Calculated properties

We ran PET-OMat-S (machine-learned potential) on the (100) facet of CuAu4 [No. 87] (film thickness 9.6 Å) and found that its surface energy γ is 1.0 J/m2. Experiment gives Cu0.2Au0.8 (alloy) a mean surface energy of 1.14 J/m² (1123 K). When the (11-20) facet of BiCoTlCl6 [No. 149] (film thickness 6.7 Å) is calculated with DFT (r2SCAN), the E_vac − E_VBM is 6.7 eV. When the (110) facet of CuNi3Fe2 [No. 123] (film thickness 7.0 Å) is calculated with DFT (r2SCAN), the density of electronic states g(E) within roughly 0.2 eV on either side of the Fermi level is 0.778 states/eV per atom, the spin polarization near the Fermi level is -68.15 % and the max. atomic spin moment ms is 3.300 Bohr magnetons. When a neutral Ba vacancy in Ba2ScHfO6 [Fm-3m] (30-atom cell, from the pure elements) is calculated with SevenNet-0 (machine-learned potential), the formation energy E_f is 8.6 eV.